At the transition-state theory on r2SCAN+rVV10 level, the reaction Ru(C6H6)(chd) → Ru(C6H6)* + chd (Ru(C6H6)(chd) = (benzene)(1,3-cyclohexadiene)ruthenium) at a full inhibitor layer of acetic acid (bound by AcOH + NH2* → C2H3O2* + NH3; 4.3 per nm²), less one molecule per cell, on a-Si3N4 with 4.3 NH2/nm² and 4.3 NH/nm² (1.16 nm² cell, gas at 10 Pa) (remark: not checked against measurements; from a constrained structure, not a true saddle; its edge-sharing tetrahedra may be unusually reactive; one patch of a glass that a learned potential made; the constraint may raise the top; the slab has a lower form; with estimated vibrations) shows a log10 of the forward prefactor in s⁻¹ at 250 °C, with the adsorbed state as the initial state of 13.3 and a log k (base 10, k in s⁻¹) for the surface reaction from the adsorbed state at 250 °C of -20.1.
According to transition-state theory on r2SCAN+rVV10, the reaction [C4H9S]* + Ru(EtCp)(dmpd) → dmpd* + [C4H9S]Ru(EtCp) (Ru(EtCp)(dmpd) = (2,4-dimethylpentadienyl)(ethylcyclopentadienyl)ruthenium) at a full inhibitor layer of butanethiol (bound by BuSH → C4H9S* + ½ H2; 5.6 per nm²) on TiN(100) (clean surface) (1.78 nm² cell, gas at 10 Pa) (remark: not checked against measurements; from a constrained structure, not a true saddle; the reference layer relaxed to a lower form; with estimated vibrations) has a log10 of the forward prefactor in s⁻¹ at 250 °C, with the adsorbed state as the initial state of 13.9 and a log k (base 10, k in s⁻¹) for the surface reaction from the adsorbed state at 250 °C of -66.8.
At the transition-state theory on r2SCAN+rVV10 level, the reaction O-H* + HfCp(NMe2)3 → O-Hf(C5H5)(NMe2)2* + HNMe2 (HfCp(NMe2)3 = (cyclopentadienyl)tris(dimethylamido)hafnium) at a full inhibitor layer of hexanethiol (bound by HexSH + OH* → C6H13S* + H2O; 4.2 per nm²), less one molecule per cell, on a-HfO2 with a surface OH coverage of 6.7 per nm² (1.19 nm² cell, gas at 10 Pa) (remark: not checked against measurements; a surface atom is drawn up, over an unknown barrier; an unconfirmed saddle; one patch of a glass that a learned potential made; with estimated vibrations) shows a log10 of the forward prefactor in s⁻¹ at 250 °C, with the adsorbed state as the initial state of 8.1 and a log k (base 10, k in s⁻¹) for the surface reaction from the adsorbed state at 250 °C of -10.0.
At the transition-state theory on r2SCAN+rVV10 level, the reaction EtOH → OEt* + H* (by O-H scission, opening one of the surface's Si-O bonds; EtOH = ethanol) on a-SiO2 with a surface OH coverage of 4.1 per nm² (1.45 nm² cell, gas at 10 Pa) (remark: this method missed its lab check on sticking probabilities; a lower path may exist; one patch of a glass that a learned potential made; the slab has a lower form; with estimated vibrations) shows a log10 of the forward prefactor in s⁻¹ at 250 °C, with the adsorbed state as the initial state of 13.0 and a log k (base 10, k in s⁻¹) for the surface reaction from the adsorbed state at 250 °C of 0.5.
According to transition-state theory on r2SCAN+rVV10, the reaction HfCp(NMe2)3 → Hf(C5H5)(NMe2)2* + NMe2* (HfCp(NMe2)3 = (cyclopentadienyl)tris(dimethylamido)hafnium) at a full inhibitor layer of methanethiol (bound by MeSH → CH3S* + ½ H2; 6.3 per nm²) on clean ruthenium (0001) surface (1.57 nm² cell, gas at 10 Pa) (remark: not checked against measurements; from a constrained structure, not a true saddle; with estimated vibrations) has a log10 of the forward prefactor in s⁻¹ at 250 °C, with the adsorbed state as the initial state of 8.4 and a log k (base 10, k in s⁻¹) for the surface reaction from the adsorbed state at 250 °C of -27.7.
According to transition-state theory on r2SCAN+rVV10, the reaction MoCl5 → MoCl5* (between the inhibitors) at a full inhibitor layer of butanethiol (bound by BuSH → C4H9S* + ½ H2; 5.9 per nm²) on clean molybdenum (110) surface (1.54 nm² cell, gas at 10 Pa) (remark: not checked against measurements; each molecule is taken to wait as the bound ion; from a constrained structure, not a true saddle; the adsorbed precursor is ionized, so this holds only at about one per cell; the inhibitors move aside, over an unknown barrier; the top may be a constrained point on the way into the layer; with estimated vibrations) has a log10 of the forward prefactor in s⁻¹ at 400 °C, with the adsorbed state as the initial state of 12.4 and a log k (base 10, k in s⁻¹) for the surface reaction from the adsorbed state at 400 °C of -7.6.
According to transition-state theory on r2SCAN+rVV10, the reaction HfCl4 → HfCl3* + Cl* at a full inhibitor layer of 1,2-ethanedithiol (bound by ethanedithiol → C2H4* + 2 S* + H2; 2.0 per nm²) on bare W(110) (1.48 nm² cell, gas at 10 Pa) (remark: not checked against measurements; an unconfirmed saddle; the inhibitors move aside, over an unknown barrier; with estimated vibrations) has a log10 of the forward prefactor in s⁻¹ at 250 °C, with the adsorbed state as the initial state of 13.1 and a log k (base 10, k in s⁻¹) for the surface reaction from the adsorbed state at 250 °C of 11.6.
At the transition-state theory on r2SCAN+rVV10 level, the reaction Hf(NMe2)4 → HfC8H24N4(H2)* (in which the surface's O-H bond parts, with what it took from the surface in brackets; Hf(NMe2)4 = tetrakis(dimethylamido)hafnium) at a full inhibitor layer of trimethoxy(propyl)silane (bound by Si(nPr)(OMe)3 + H* → SiC5H13O2* + CH4O; 2.0 per nm²), less one molecule per cell, on OH-terminated a-WO3 (4.1 OH/nm²) as a model for tungsten native oxide (1.46 nm² cell, gas at 10 Pa) (remark: not checked against measurements; from a constrained structure, not a true saddle; one patch of a glass that a learned potential made; with estimated vibrations) shows a log10 of the forward prefactor in s⁻¹ at 250 °C, with the adsorbed state as the initial state of 9.6 and a log k (base 10, k in s⁻¹) for the surface reaction from the adsorbed state at 250 °C of -26.1.
According to transition-state theory on r2SCAN+rVV10, the reaction O-[C4H12NSi]* + MoO2Br2 → O-MoOBr2(O[C4H12NSi])* at a full inhibitor layer of bis(dimethylamino)dimethylsilane (bound by SiMe2(NMe2)2 + H* → SiC4H12N* + C2H7N; 1.8 per nm²), less one molecule per cell, on amorphous Al2O3 with 7.2 OH per nm² (1.11 nm² cell, gas at 10 Pa) (remark: not checked against measurements; an unconfirmed saddle; one patch of a glass that a learned potential made; other bonds change too; the slab has a lower form; with estimated vibrations) has a log10 of the forward prefactor in s⁻¹ at 400 °C, with the adsorbed state as the initial state of 13.2 and a log k (base 10, k in s⁻¹) for the surface reaction from the adsorbed state at 400 °C of 1.6.
According to transition-state theory on r2SCAN+rVV10, the reaction [C4H9S]* + Hf(MeCp)2Me(OMe) → Me* + [C4H9S]Hf(MeCp)2(OMe) (Hf(MeCp)2Me(OMe) = methoxo(methyl)bis(methylcyclopentadienyl)hafnium) at a full inhibitor layer of butanethiol (bound by BuSH → C4H9S* + ½ H2; 6.1 per nm²), less one molecule per cell, on bare Cu(111) (1.48 nm² cell, gas at 10 Pa) (remark: not checked against measurements; from a constrained structure, not a true saddle; with estimated vibrations) has a log10 of the forward prefactor in s⁻¹ at 250 °C, with the adsorbed state as the initial state of 11.6 and a log k (base 10, k in s⁻¹) for the surface reaction from the adsorbed state at 250 °C of -26.7.